r2SCAN and r2SCAN+rVV10 run on C8H16Au2N8Zn (C2/m) finished: electronic permittivity = 3.28, ionic permittivity = 2.19, refractive index = 1.81, birefringence = 0.285, reflectance below the gap = 0.083, electronic polarisability = 36.9 Å³ per formula unit